Simulation summary

Crystal & System & Theory & Remark & O 1s binding energy shift in the initial-state approximation, relative to the O mean in the pristine film [eV] & Initial-state oxygen 1s core-electron binding energy minus that of the same atom without the defect [eV] \\
\hline
InGaZnO$_{4}$ with an amorphous structure & O atom (bonded to 3 In and 1 Ga; 2.89 Å from the defect) at an O vacancy holding one H (charge +1; as H on metal; the missing O was bonded to 1 In and 3 Ga; nearest metals Ga at 2.0 Å, Ga at 2.3 Å, Ga at 2.4 Å, In at 2.5 Å and Ga at 3.7 Å) & r2SCAN & not checked against measurements; a learned potential made the glass; without the cell's charged background, about 0.2 eV higher per unit of positive charge; with the core hole its sign may differ & 0.49 & 0.39 \\